DFT results

We ran GGA-PBEsol on Zn₄TeSeS₂ [P4̄2m] and found that its atomic volume is 22.1 Å^3/atom. We ran PET-OMat-S (machine-learned potential) on Ta2Mo8Ge3Si3 [C2] and found that its atomic volume is 15.2 Å^3/atom.